Simulation summary

r2SCAN+D4 run on Bi2ONF in Pnma finished: E_f = -0.97 eV/atom
r2SCAN+D4 run on AsTeS in P21/c finished: mass per unit volume = 4.67 g/cm³, energy relative to competing phases = 88 meV atom⁻¹
r2SCAN run on Yb₃Ni₂Si₂ in No. 166 finished: E_f = -0.58 eV/atom
r2SCAN+U run on KTiTaO5 in P21/m finished: mass per unit volume = 4.74 g/cm³, energy relative to competing phases = 73 meV atom⁻¹
r2SCAN+rVV10 run on BaThPb₂ in No. 225 finished: V/N = 33.5 Å³/atom
DD-r2SCANH with spin-orbit coupling run on MgHfN₂ in No. 166 finished: energy by which the lowest direct gap exceeds the band gap with the DD-r2SCANH functional = 1.21 eV
r2SCAN+U run on V₂O₃ in No. 60 (remark: the magnetic order is undecided) finished: total magnetic moment per atom = 0.80 μ_B/atom
r2SCAN run on KPbO(BO₃) in No. 62 finished: mass per unit volume = 5.38 g/cm³, energy relative to competing phases = 20 meV atom⁻¹, E_coh = 4.84 eV/atom